Relaxed structures from a DFT study of these cases:
- trichloro(cyclopentadienyl)hafnium adsorbed on a disordered RuO2 layer on Ru(0001), with 3.8 OH per nm² (a model of ruthenium's native oxide)
- the reaction HfCpCl3 → Hf(C5H5)Cl2* + Cl* (HfCpCl3 = trichloro(cyclopentadienyl)hafnium) on a disordered RuO2 layer on Ru(0001), with 3.8 OH per nm² (a model of ruthenium's native oxide)
- the reaction O-H* + HfCpCl3 → O-HfCl3* + CpH (HfCpCl3 = trichloro(cyclopentadienyl)hafnium) on a disordered RuO2 layer on Ru(0001), with 3.8 OH per nm² (a model of ruthenium's native oxide)
- the reaction O-H* + HfCpCl3 → O-Hf(C5H5)Cl2* + HCl (HfCpCl3 = trichloro(cyclopentadienyl)hafnium) on a disordered RuO2 layer on Ru(0001), with 3.8 OH per nm² (a model of ruthenium's native oxide)

They can include metastable forms and reference structures, such as a clean host or a free molecule. Learned potentials proposed many of the starting structures, and made any amorphous part.

A slab (C5Cl3H11HfO35Ru91, net moment 6.4 μB), relaxed in r2SCAN+rVV10 with the first 25 atoms held:
146
Lattice="13.485 0 0 -6.7425 11.6784 0 0 0 30" pbc="T T F"
Ru 1.348 0.779 6
Ru 4.045 0.779 6
Ru 6.742 0.779 6
Ru 9.44 0.779 6
Ru 12.136 0.779 6
Ru 0 3.114 6
Ru 2.697 3.114 6
Ru 5.394 3.114 6
Ru 8.091 3.114 6
Ru 10.788 3.114 6
Ru -1.348 5.45 6
Ru 1.348 5.45 6
Ru 4.045 5.45 6
Ru 6.742 5.45 6
Ru 9.44 5.45 6
Ru -2.697 7.786 6
Ru 0 7.786 6
Ru 2.697 7.786 6
Ru 5.394 7.786 6
Ru 8.091 7.786 6
Ru -4.045 10.121 6
Ru -1.348 10.121 6
Ru 1.348 10.121 6
Ru 4.045 10.121 6
Ru 6.742 10.121 6
Ru 5.388 1.559 8.027
Ru 1.336 3.898 8.024
Ru 4.038 3.904 8.037
Ru 6.738 3.888 8.036
Ru 9.433 3.887 8.02
Ru -2.679 6.22 8.029
Ru -0.024 6.24 8.039
Ru 2.731 6.239 8.049
Ru -4.042 8.545 8.037
Ru -1.344 8.568 8.044
Ru 1.357 8.569 8.045
Ru 6.747 8.557 8.023
Ru -5.373 10.92 8.036
Ru -2.702 10.889 8.036
Ru 0.006 1.54 8.081
Ru 8.1 1.549 8.063
Ru 10.783 1.535 8.08
Ru 2.667 1.562 8.07
Ru -1.356 3.899 8.062
Ru 5.414 6.213 8.072
Ru 8.08 6.235 8.057
Ru 4.075 8.592 8.069
Ru 0.006 10.889 8.066
Ru 2.713 10.882 8.089
Ru 5.394 10.919 8.059
Ru 1.349 5.523 10.024
Ru 6.684 0.75 10.108
Ru 4.042 0.864 10.097
Ru 5.369 3.093 10.093
Ru 8.121 3.053 10.108
Ru 10.739 3.09 10.062
Ru -0.029 3.188 10.082
Ru 2.62 3.172 10.114
Ru 6.785 5.353 10.14
Ru 9.444 5.418 10.056
Ru -2.687 7.735 10.081
Ru 5.432 7.699 10.145
Ru -0.011 7.796 10.113
Ru 2.78 7.795 10.104
Ru 8.177 7.774 10.123
Ru -3.988 10.061 10.101
Ru -1.305 10.13 10.148
Ru 6.828 10.269 10.054
Ru 1.313 0.837 10.236
Ru 12.172 0.838 10.213
Ru 9.419 0.856 10.211
Ru -1.301 5.45 10.213
Ru 4.108 5.454 10.151
Ru 1.251 10.016 10.184
Ru 4.255 10.062 10.27
O 2.612 10.777 11.394
O 8.86 2.234 11.806
O -0.649 4.264 11.79
O -2.745 9.854 11.818
O 6.592 0.573 12.028
O 4.009 1.293 11.975
O 9.546 5.069 11.992
O 1.217 6.066 11.985
O 5.697 7.398 12.048
O 2.287 3.469 12.083
O 8.475 7.652 12.118
O 2.996 7.969 12.066
O 11.994 1.202 12.2
Ru 6.843 8.925 12.225
O 5.107 9.971 12.159
O 1.321 1.028 12.271
Ru 4.162 3.245 12.345
O 6.911 4.807 12.262
Ru 6.516 11.389 12.347
Ru -3.91 11.499 12.344
Ru 6.883 2.467 12.432
O 4.188 5.269 12.369
Ru -2.976 7.999 12.616
Ru -0.235 7.478 12.665
Ru -2.126 5.462 12.78
Ru 1.739 9.408 12.767
Ru -0.824 10.422 12.753
O -5.415 10.283 12.907
Ru 0.897 4.515 13.127
Ru 8.261 5.873 13.248
Ru 2.698 6.429 13.229
Ru 5.79 5.963 13.463
O 5.375 2.723 13.562
O -1.41 8.681 13.561
O 11.022 3.704 13.669
O -0.483 5.825 13.798
O -3.394 6.544 13.836
O 1.31 7.811 13.825
O 0.689 10.58 13.822
O 0.222 3.004 13.906
O -2.441 11.24 13.855
Ru 12.124 2.07 14.003
Ru 9.328 2.818 13.999
H 4.563 0.456 14.128
H 7.791 0.784 14.098
O 7.647 1.746 14.229
O 7.151 7.047 14.284
O 8.377 4.356 14.429
O 4.266 6.883 14.433
O 12.755 0.145 14.479
O 10.355 1.183 14.451
O 2.374 4.812 14.5
H 4.358 7.846 14.555
Cl 3.535 9.793 14.603
O 5.733 4.763 14.916
H 0.057 0.062 15.041
H 6.58 4.28 14.985
H 2.046 5.091 15.365
H 1.126 11.244 16.013
Hf 10.958 0.058 16.076
Cl -1.338 2.374 16.379
H 8.587 2.057 16.74
C 1.841 11.512 16.776
Cl 6.066 10.506 17.047
C 8.971 1.136 17.152
H 2.537 9.517 17.486
C 2.585 10.593 17.56
C 9.957 1.023 18.164
C 3.416 11.329 18.428
H 10.46 1.843 18.65
H 4.123 10.918 19.129

A slab (C5Cl3H11HfO35Ru91, net moment 3.7 μB), relaxed in r2SCAN+rVV10 with the first 25 atoms held:
146
Lattice="13.485 0 0 -6.7425 11.6784 0 0 0 30" pbc="T T F"
Ru 1.348 0.779 6
Ru 4.045 0.779 6
Ru 6.742 0.779 6
Ru 9.44 0.779 6
Ru 12.136 0.779 6
Ru 0 3.114 6
Ru 2.697 3.114 6
Ru 5.394 3.114 6
Ru 8.091 3.114 6
Ru 10.788 3.114 6
Ru -1.348 5.45 6
Ru 1.348 5.45 6
Ru 4.045 5.45 6
Ru 6.742 5.45 6
Ru 9.44 5.45 6
Ru -2.697 7.786 6
Ru 0 7.786 6
Ru 2.697 7.786 6
Ru 5.394 7.786 6
Ru 8.091 7.786 6
Ru -4.045 10.121 6
Ru -1.348 10.121 6
Ru 1.348 10.121 6
Ru 4.045 10.121 6
Ru 6.742 10.121 6
Ru 5.389 1.56 8.035
Ru 1.337 3.901 8.029
Ru 4.034 3.9 8.04
Ru 9.432 3.878 8.012
Ru -2.68 6.224 8.019
Ru -0.017 6.244 8.037
Ru -4.044 8.545 8.034
Ru -1.345 8.568 8.046
Ru 1.352 8.57 8.042
Ru 6.742 8.558 8.015
Ru -5.373 10.918 8.035
Ru -2.701 10.892 8.037
Ru 0.006 1.54 8.068
Ru 8.094 1.548 8.068
Ru 10.782 1.545 8.073
Ru 2.667 1.567 8.076
Ru -1.359 3.897 8.057
Ru 6.743 3.882 8.062
Ru 2.728 6.236 8.055
Ru 5.41 6.209 8.074
Ru 8.072 6.237 8.053
Ru 4.07 8.589 8.065
Ru 0.005 10.898 8.065
Ru 2.712 10.889 8.097
Ru 5.392 10.916 8.062
Ru 9.436 5.416 10.031
Ru 1.344 5.532 10.041
Ru 6.686 0.751 10.135
Ru 4.035 0.872 10.107
Ru 5.384 3.089 10.109
Ru 8.091 3.057 10.113
Ru 10.742 3.095 10.058
Ru -0.034 3.19 10.078
Ru 2.602 3.171 10.143
Ru 6.773 5.357 10.146
Ru -2.691 7.74 10.075
Ru 5.425 7.696 10.143
Ru -0.017 7.8 10.117
Ru 2.767 7.795 10.1
Ru 8.166 7.781 10.12
Ru -4.001 10.071 10.094
Ru -1.307 10.122 10.138
Ru 6.824 10.257 10.053
Ru 1.31 0.832 10.225
Ru 12.167 0.809 10.18
Ru 9.432 0.854 10.2
Ru -1.303 5.44 10.171
Ru 4.1 5.455 10.159
Ru 1.249 10.024 10.169
Ru 4.259 10.053 10.274
O 2.616 10.787 11.375
O -0.582 4.29 11.769
O -2.691 9.893 11.817
O 8.883 2.166 11.946
O 9.505 5.093 11.943
O 3.991 1.308 11.982
O 1.191 6.128 12.019
O 5.7 7.381 12.041
O 6.606 0.521 12.064
O 2.234 3.488 12.11
O 8.443 7.64 12.117
O 2.944 7.999 12.057
O 11.897 1.108 12.201
Ru 6.823 8.92 12.227
O 5.098 9.951 12.183
O 1.296 1.022 12.259
Ru 4.104 3.281 12.345
O 6.884 4.773 12.279
Ru -3.921 11.501 12.33
Ru 6.855 2.442 12.445
O 4.144 5.304 12.387
Ru 6.529 11.36 12.371
Ru -3.016 8.024 12.597
Ru -2.145 5.502 12.699
Ru -0.273 7.531 12.691
Ru 1.733 9.444 12.734
Ru -0.867 10.392 12.788
O -5.396 10.252 12.894
Ru 0.866 4.579 13.16
Ru 8.249 5.847 13.242
O 11.006 3.673 13.293
Ru 2.685 6.477 13.264
O 5.335 2.727 13.54
Ru 5.799 5.967 13.482
O -1.498 8.693 13.578
Ru 12.081 2.097 13.812
Ru 9.327 2.778 13.763
O -0.548 5.852 13.773
O -3.398 6.535 13.794
O 1.287 7.92 13.92
O -2.462 11.25 13.875
O 0.121 3.039 14.039
O 0.607 10.46 14.027
H 4.544 0.475 14.112
H 7.742 0.759 14.102
O 7.656 1.727 14.221
O 8.438 4.275 14.33
O 4.308 7.002 14.342
O 7.142 7.029 14.314
O 12.893 0.286 14.375
Cl 3.327 10.006 14.499
O 2.297 4.942 14.586
H 5.443 11.419 14.752
O 10.56 1.93 14.888
H 6.442 4.163 14.981
O 5.696 4.786 14.959
H 4.175 6.945 15.305
H 1.946 5.311 15.414
Hf 1.138 9.337 15.862
H 6.415 0.476 16.117
H 9.098 0.569 16.161
Cl -0.765 7.964 16.249
C 0.316 11.549 16.736
Cl 2.577 7.559 16.773
C 1.73 11.605 16.761
C -0.099 10.569 17.664
C 2.186 10.645 17.689
H -1.117 10.273 17.858
H 3.217 10.415 17.913
C 1.053 10.002 18.248
H 1.071 9.194 18.962

A slab (C5Cl3H11HfO35Ru91, net moment 4.7 μB), relaxed in r2SCAN+rVV10 with the first 25 atoms held:
146
Lattice="13.485 0 0 -6.7425 11.6784 0 0 0 30" pbc="T T F"
Ru 1.348 0.779 6
Ru 4.045 0.779 6
Ru 6.742 0.779 6
Ru 9.44 0.779 6
Ru 12.136 0.779 6
Ru 0 3.114 6
Ru 2.697 3.114 6
Ru 5.394 3.114 6
Ru 8.091 3.114 6
Ru 10.788 3.114 6
Ru -1.348 5.45 6
Ru 1.348 5.45 6
Ru 4.045 5.45 6
Ru 6.742 5.45 6
Ru 9.44 5.45 6
Ru -2.697 7.786 6
Ru 0 7.786 6
Ru 2.697 7.786 6
Ru 5.394 7.786 6
Ru 8.091 7.786 6
Ru -4.045 10.121 6
Ru -1.348 10.121 6
Ru 1.348 10.121 6
Ru 4.045 10.121 6
Ru 6.742 10.121 6
Ru 5.386 1.563 8.034
Ru 1.341 3.898 8.028
Ru 4.04 3.889 8.046
Ru 9.439 3.885 8
Ru -2.681 6.225 8.028
Ru -0.021 6.24 8.037
Ru -4.046 8.545 8.044
Ru 1.349 8.564 8.031
Ru 6.742 8.558 8.02
Ru -5.374 10.914 8.037
Ru -2.702 10.893 8.039
Ru -0.002 10.887 8.049
Ru 0.002 1.54 8.071
Ru 8.102 1.549 8.054
Ru 10.787 1.544 8.071
Ru 2.671 1.578 8.082
Ru -1.362 3.895 8.062
Ru 6.74 3.885 8.064
Ru 2.727 6.226 8.053
Ru 5.406 6.209 8.068
Ru 8.077 6.24 8.053
Ru -1.351 8.57 8.052
Ru 4.073 8.589 8.059
Ru 2.711 10.887 8.096
Ru 5.395 10.916 8.074
Ru 9.434 5.412 10.04
Ru 1.333 5.528 10.037
Ru 6.689 0.746 10.102
Ru 4.036 0.869 10.108
Ru 5.435 3.067 10.135
Ru 8.076 3.069 10.086
Ru 10.73 3.086 10.061
Ru -0.035 3.191 10.076
Ru 6.768 5.372 10.134
Ru -2.699 7.735 10.094
Ru 5.417 7.686 10.142
Ru -0.021 7.795 10.111
Ru 2.765 7.795 10.078
Ru 8.156 7.781 10.139
Ru 1.249 10.023 10.137
Ru -3.991 10.065 10.103
Ru 6.826 10.251 10.067
Ru 1.321 0.826 10.2
Ru 9.449 0.848 10.192
Ru 12.173 0.81 10.2
Ru 2.596 3.167 10.182
Ru -1.308 5.439 10.179
Ru 4.102 5.439 10.166
Ru -1.302 10.126 10.151
Ru 4.252 10.051 10.277
O 2.601 10.769 11.377
O -0.605 4.278 11.797
O -2.751 9.859 11.816
O 6.596 0.469 12.009
O 3.988 1.287 11.989
O 9.061 2.158 11.964
O 9.475 5.101 11.961
O 1.149 6.114 12.006
O 2.937 7.994 12.034
O 2.114 3.475 12.085
O 5.678 7.388 12.051
O 1.287 0.995 12.238
O 11.898 1.129 12.231
O 6.846 4.879 12.198
O 8.395 7.643 12.162
Ru 6.79 8.939 12.249
O 5.052 9.962 12.22
Ru 6.986 2.336 12.337
Ru 3.989 3.252 12.381
O 4.062 5.304 12.38
Ru 6.496 11.363 12.384
Ru -3.931 11.488 12.352
Ru -3.053 8.027 12.645
Ru -2.188 5.518 12.728
Ru -0.319 7.515 12.68
Ru 1.659 9.406 12.669
Ru -0.843 10.398 12.805
O -5.427 10.256 12.918
Ru 0.817 4.583 13.177
Ru 2.626 6.513 13.244
O 5.529 2.81 13.29
Ru 8.18 5.847 13.259
O 10.993 3.739 13.415
Ru 5.683 6.01 13.433
O -1.492 8.685 13.616
Ru 9.34 2.772 13.806
O -0.577 5.874 13.807
O -3.454 6.52 13.829
O 1.259 7.875 13.82
O 0.722 10.551 13.826
Ru 12.057 2.122 13.857
O -2.508 11.19 13.865
H 7.821 0.685 14.129
O 0.1 3.05 14.07
H 4.401 0.4 14.226
O 7.703 1.657 14.196
O 8.321 4.217 14.291
O 4.241 7.132 14.29
O 12.928 0.331 14.383
O 7.066 6.896 14.423
Cl 3.13 2.342 14.688
O 2.229 5.117 14.735
H 0.284 0.499 14.833
O 10.557 1.923 14.941
H 5.915 4.003 14.903
O 5.267 4.718 14.975
H 4.148 7.018 15.266
H 1.656 5.519 15.413
H 6.083 2.033 16.099
Hf 3.75 4.114 16.415
C 5.576 2.503 16.932
Cl 3.689 6.461 17.138
Cl 1.461 3.845 17.222
H 3.869 1.125 17.336
H 6.771 4.354 17.256
C 5.949 3.718 17.549
C 4.413 2.023 17.584
C 4.074 2.94 18.603
C 5.015 3.994 18.573
H 5.009 4.866 19.206
H 3.22 2.872 19.255

A slab (C5Cl3H11HfO35Ru91, net moment 3.7 μB), relaxed in r2SCAN+rVV10 with the first 25 atoms held:
146
Lattice="13.485 0 0 -6.7425 11.6784 0 0 0 30" pbc="T T F"
Ru 1.348 0.779 6
Ru 4.045 0.779 6
Ru 6.742 0.779 6
Ru 9.44 0.779 6
Ru 12.136 0.779 6
Ru 0 3.114 6
Ru 2.697 3.114 6
Ru 5.394 3.114 6
Ru 8.091 3.114 6
Ru 10.788 3.114 6
Ru -1.348 5.45 6
Ru 1.348 5.45 6
Ru 4.045 5.45 6
Ru 6.742 5.45 6
Ru 9.44 5.45 6
Ru -2.697 7.786 6
Ru 0 7.786 6
Ru 2.697 7.786 6
Ru 5.394 7.786 6
Ru 8.091 7.786 6
Ru -4.045 10.121 6
Ru -1.348 10.121 6
Ru 1.348 10.121 6
Ru 4.045 10.121 6
Ru 6.742 10.121 6
Ru 5.388 1.561 8.024
Ru 1.343 3.895 8.036
Ru 6.747 3.873 8.031
Ru 9.418 3.875 8.026
Ru -2.675 6.23 8.029
Ru -0.02 6.241 8.04
Ru 2.725 6.235 8.049
Ru 8.087 6.248 8.033
Ru 1.35 8.564 8.035
Ru 6.748 8.557 8.018
Ru -5.367 10.917 8.033
Ru -2.706 10.89 8.039
Ru 0.009 1.544 8.075
Ru 10.78 1.537 8.066
Ru 2.674 1.57 8.075
Ru 8.099 1.552 8.071
Ru -1.359 3.894 8.064
Ru 4.043 3.898 8.057
Ru 5.397 6.223 8.054
Ru -4.039 8.545 8.053
Ru -1.356 8.564 8.059
Ru 4.077 8.595 8.068
Ru -0.007 10.891 8.058
Ru 2.712 10.876 8.08
Ru 5.391 10.92 8.065
Ru 9.447 5.43 10.018
Ru 1.345 5.524 10.029
Ru 6.823 10.251 10.037
Ru 6.679 0.743 10.101
Ru 4.047 0.869 10.109
Ru 5.402 3.087 10.106
Ru 10.735 3.079 10.06
Ru -0.031 3.187 10.089
Ru 6.763 5.401 10.067
Ru 4.097 5.468 10.148
Ru -2.694 7.712 10.129
Ru 5.418 7.705 10.148
Ru -0.014 7.798 10.115
Ru 2.776 7.794 10.097
Ru 8.166 7.779 10.145
Ru 1.25 10.028 10.137
Ru -3.972 10.058 10.119
Ru 1.319 0.831 10.216
Ru 9.435 0.845 10.203
Ru 12.176 0.818 10.175
Ru 8.109 3.01 10.186
Ru 2.625 3.177 10.161
Ru -1.308 5.444 10.183
Ru -1.305 10.128 10.152
Ru 4.249 10.071 10.269
O 2.607 10.753 11.381
O 9.004 2.117 11.807
O -0.655 4.277 11.818
O 9.542 5.053 11.905
O -2.778 9.808 11.871
O 6.561 0.533 12.016
O 4.027 1.332 11.981
O 6.702 5.094 12.032
O 1.174 6.08 11.984
O 2.293 3.47 12.114
O 5.621 7.483 12.092
O 2.981 7.937 12.076
O 1.342 1.048 12.228
O 11.954 1.191 12.213
O 8.404 7.637 12.169
Ru 6.808 8.973 12.224
O 5.087 10.028 12.214
Ru 6.544 11.411 12.326
Ru 4.178 3.257 12.374
O 4.149 5.303 12.392
Ru -3.872 11.523 12.35
Ru 1.691 9.348 12.647
Ru 7.109 2.302 12.683
Ru -0.307 7.497 12.668
Ru -2.162 5.46 12.769
Ru -3.076 8.019 12.806
O -5.394 10.308 12.811
Ru -0.812 10.377 12.753
Ru 8.169 5.763 13.078
Ru 0.866 4.555 13.161
Ru 2.632 6.436 13.255
Ru 5.717 6.067 13.444
O 5.477 2.684 13.573
O 11.041 3.73 13.618
O 8.054 3.851 13.63
O -1.411 8.67 13.648
O -0.534 5.845 13.801
O 1.274 7.822 13.808
O 0.77 10.55 13.755
O -2.363 11.312 13.824
Ru 12.135 2.065 13.907
H 4.683 0.538 14.009
O -3.537 6.38 13.964
O 0.183 3.007 14.071
Ru 9.52 2.745 14.235
O 13.055 0.278 14.35
H 8.017 0.544 14.313
O 7.918 1.518 14.394
O 4.227 7.039 14.433
O 7.278 6.842 14.489
O 2.283 4.895 14.601
H 5.523 3.951 14.699
H 5.676 11.426 14.848
O 5.595 4.888 14.964
Cl -4.018 9.122 15.001
O 10.879 1.584 15.113
H 4.186 6.597 15.295
H 1.843 5.202 15.407
H 7.513 4.78 15.656
H 10.416 4.399 15.765
Hf 8.814 6.951 15.867
C 9.559 3.774 16.054
C 8.312 4.54 16.363
Cl -2.681 6.657 17.135
C 9.894 3.101 17.318
H 10.793 2.52 17.461
Cl 7.379 7.78 17.52
C 8.001 4.294 17.68
H 7.118 4.669 18.181
C 8.987 3.439 18.272
H 9.006 3.134 19.308

A slab (C5Cl3H11HfO35Ru91, net moment 4.7 μB), relaxed in r2SCAN+rVV10 with the first 25 atoms held:
146
Lattice="13.485 0 0 -6.7425 11.6784 0 0 0 30" pbc="T T F"
Ru 1.348 0.779 6
Ru 4.045 0.779 6
Ru 6.742 0.779 6
Ru 9.44 0.779 6
Ru 12.136 0.779 6
Ru 0 3.114 6
Ru 2.697 3.114 6
Ru 5.394 3.114 6
Ru 8.091 3.114 6
Ru 10.788 3.114 6
Ru -1.348 5.45 6
Ru 1.348 5.45 6
Ru 4.045 5.45 6
Ru 6.742 5.45 6
Ru 9.44 5.45 6
Ru -2.697 7.786 6
Ru 0 7.786 6
Ru 2.697 7.786 6
Ru 5.394 7.786 6
Ru 8.091 7.786 6
Ru -4.045 10.121 6
Ru -1.348 10.121 6
Ru 1.348 10.121 6
Ru 4.045 10.121 6
Ru 6.742 10.121 6
Ru 5.386 1.563 8.034
Ru 1.341 3.898 8.028
Ru 4.04 3.889 8.047
Ru 9.44 3.886 8
Ru -2.681 6.225 8.028
Ru -0.021 6.24 8.037
Ru -4.045 8.545 8.044
Ru 1.349 8.564 8.031
Ru 6.742 8.559 8.019
Ru -5.376 10.913 8.039
Ru -2.703 10.893 8.04
Ru -0.002 10.887 8.049
Ru 0.002 1.542 8.07
Ru 8.102 1.548 8.052
Ru 10.787 1.544 8.07
Ru 2.672 1.578 8.08
Ru -1.361 3.895 8.062
Ru 6.739 3.886 8.063
Ru 2.726 6.226 8.054
Ru 5.406 6.21 8.069
Ru 8.077 6.24 8.053
Ru -1.35 8.569 8.052
Ru 4.073 8.589 8.06
Ru 2.711 10.887 8.096
Ru 5.394 10.916 8.074
Ru 9.436 5.412 10.042
Ru 1.333 5.527 10.037
Ru 6.69 0.746 10.101
Ru 4.035 0.869 10.108
Ru 5.434 3.066 10.134
Ru 8.075 3.069 10.081
Ru 10.729 3.086 10.06
Ru -0.035 3.191 10.076
Ru 6.769 5.37 10.136
Ru -2.698 7.735 10.093
Ru 5.418 7.687 10.145
Ru -0.02 7.794 10.111
Ru 2.765 7.794 10.078
Ru 8.157 7.78 10.139
Ru 1.248 10.023 10.136
Ru -3.994 10.068 10.104
Ru 6.821 10.252 10.068
Ru 1.323 0.822 10.195
Ru 9.45 0.849 10.192
Ru 12.173 0.81 10.194
Ru 2.598 3.166 10.182
Ru -1.309 5.439 10.18
Ru 4.102 5.439 10.166
Ru -1.302 10.125 10.153
Ru 4.25 10.05 10.278
O 2.6 10.769 11.377
O -0.606 4.275 11.799
O -2.754 9.857 11.818
O 6.599 0.476 12.009
O 3.986 1.283 11.99
O 9.064 2.161 11.966
O 9.482 5.093 11.963
O 1.152 6.108 12.008
O 2.938 7.992 12.033
O 2.113 3.468 12.084
O 5.681 7.381 12.053
O 1.283 0.986 12.234
O 11.902 1.143 12.223
O 6.853 4.868 12.201
O 8.397 7.64 12.16
Ru 6.789 8.934 12.244
O 5.048 9.958 12.225
Ru 6.988 2.346 12.333
Ru 3.987 3.247 12.384
O 4.064 5.299 12.383
Ru 6.491 11.365 12.39
Ru -3.936 11.486 12.361
Ru -3.05 8.024 12.645
Ru -2.184 5.512 12.732
Ru -0.316 7.509 12.678
Ru 1.656 9.403 12.664
Ru -0.845 10.4 12.803
O -5.435 10.254 12.911
Ru 0.816 4.576 13.179
Ru 2.63 6.513 13.244
O 5.531 2.811 13.291
Ru 8.186 5.84 13.26
O 11.005 3.735 13.437
Ru 5.687 6.003 13.436
O -1.488 8.683 13.611
Ru 9.342 2.767 13.809
O -0.573 5.872 13.81
O -3.45 6.516 13.83
O 1.262 7.873 13.817
O 0.722 10.552 13.821
Ru 12.061 2.11 13.863
O -2.51 11.186 13.865
H 7.813 0.688 14.117
O 0.1 3.039 14.06
H 4.394 0.395 14.232
O 7.699 1.659 14.193
O 8.331 4.214 14.298
O 4.247 7.13 14.292
O 12.902 0.308 14.393
O 7.07 6.893 14.422
Cl 3.129 2.355 14.676
O 2.229 5.12 14.734
O 10.544 1.893 14.942
H 5.913 3.991 14.899
H 5.515 11.445 14.868
O 5.274 4.714 14.979
H 4.153 7.003 15.268
H 1.655 5.519 15.413
H 6.052 2.001 16.091
Hf 3.747 4.108 16.413
C 5.551 2.473 16.927
Cl 3.718 6.46 17.139
Cl 1.458 3.879 17.223
H 3.822 1.117 17.321
H 6.768 4.308 17.259
C 5.938 3.681 17.548
C 4.38 2.006 17.575
C 4.052 2.923 18.597
C 5.005 3.965 18.572
H 3.196 2.863 19.247
H 5.01 4.835 19.208

A slab (H6O35Ru91, net moment 1.2 μB), relaxed in r2SCAN+rVV10 with the first 25 atoms held:
132
Lattice="13.485 0 0 -6.7425 11.6784 0 0 0 30" pbc="T T F"
Ru 1.348 0.779 6
Ru 4.045 0.779 6
Ru 6.742 0.779 6
Ru 9.439 0.779 6
Ru 12.136 0.779 6
Ru 0 3.114 6
Ru 2.697 3.114 6
Ru 5.394 3.114 6
Ru 8.091 3.114 6
Ru 10.788 3.114 6
Ru -1.349 5.45 6
Ru 1.348 5.45 6
Ru 4.045 5.45 6
Ru 6.742 5.45 6
Ru 9.439 5.45 6
Ru -2.697 7.786 6
Ru 0 7.786 6
Ru 2.697 7.786 6
Ru 5.394 7.786 6
Ru 8.091 7.786 6
Ru -4.046 10.121 6
Ru -1.349 10.121 6
Ru 1.348 10.121 6
Ru 4.045 10.121 6
Ru 6.742 10.121 6
Ru 5.387 1.561 8.03
Ru 1.338 3.898 8.025
Ru 4.035 3.901 8.04
Ru 9.432 3.879 8.014
Ru -2.681 6.226 8.024
Ru -0.019 6.244 8.033
Ru -4.043 8.546 8.04
Ru 1.355 8.568 8.035
Ru 6.743 8.558 8.016
Ru -5.371 10.917 8.037
Ru -2.699 10.888 8.041
Ru 0.005 1.536 8.068
Ru 8.097 1.548 8.069
Ru 10.781 1.545 8.073
Ru 2.665 1.564 8.074
Ru -1.36 3.895 8.057
Ru 6.745 3.881 8.062
Ru 2.73 6.235 8.051
Ru 5.41 6.207 8.074
Ru 8.074 6.237 8.054
Ru -1.344 8.571 8.051
Ru 4.073 8.59 8.064
Ru 0 10.893 8.062
Ru 2.713 10.889 8.104
Ru 5.393 10.914 8.066
Ru 9.438 5.42 10.034
Ru 1.345 5.527 10.027
Ru 6.684 0.756 10.115
Ru 4.033 0.873 10.099
Ru 5.385 3.089 10.107
Ru 8.097 3.06 10.117
Ru 10.742 3.094 10.058
Ru -0.032 3.191 10.074
Ru 2.601 3.169 10.135
Ru 6.774 5.361 10.147
Ru -2.687 7.744 10.089
Ru 5.429 7.696 10.139
Ru -0.013 7.796 10.114
Ru 2.775 7.793 10.094
Ru 8.165 7.783 10.124
Ru -3.992 10.063 10.105
Ru 6.827 10.252 10.06
Ru 1.303 0.835 10.231
Ru 12.162 0.811 10.185
Ru 9.431 0.851 10.202
Ru -1.302 5.437 10.166
Ru 4.102 5.454 10.159
Ru 1.25 10.027 10.151
Ru -1.301 10.124 10.158
Ru 4.257 10.051 10.281
O 2.608 10.763 11.389
O -0.581 4.272 11.767
O -2.703 9.931 11.82
O 6.571 0.586 12.05
O 3.985 1.314 11.975
O 8.862 2.198 11.957
O 9.498 5.139 11.954
O 1.198 6.09 11.994
O 5.692 7.396 12.039
O 2.241 3.476 12.105
O 8.456 7.675 12.12
O 2.981 7.968 12.065
O 11.883 1.102 12.207
Ru 6.818 8.93 12.248
O 5.077 9.961 12.225
O 1.282 1.032 12.264
Ru 4.112 3.277 12.342
O 6.884 4.809 12.288
Ru -3.928 11.518 12.336
O 4.159 5.293 12.401
Ru 6.516 11.359 12.37
Ru 6.842 2.492 12.463
Ru -2.996 8.078 12.626
Ru -2.156 5.526 12.707
Ru -0.26 7.493 12.663
Ru 1.703 9.386 12.684
Ru -0.795 10.493 12.818
O -5.403 10.268 12.917
Ru 0.863 4.557 13.152
O 10.99 3.694 13.28
Ru 8.246 5.893 13.252
Ru 2.67 6.455 13.25
Ru 5.79 5.999 13.484
O 5.321 2.755 13.568
O -1.417 8.718 13.564
Ru 12.059 2.113 13.807
Ru 9.311 2.817 13.772
O -0.54 5.84 13.778
O -3.387 6.574 13.807
O 1.299 7.832 13.819
O 0.751 10.54 13.826
O -2.469 11.28 13.879
O 0.12 3.028 14.051
H 4.51 0.498 14.162
H 7.735 0.815 14.161
O 7.639 1.783 14.246
O 8.44 4.325 14.339
O 7.132 7.081 14.307
O 12.891 0.307 14.371
O 4.28 7.003 14.413
O 2.276 4.921 14.601
H 0.239 0.444 14.842
O 10.552 1.967 14.883
H 6.392 4.188 15.018
O 5.674 4.842 14.989
H 4.226 6.635 15.307
H 1.848 5.248 15.404
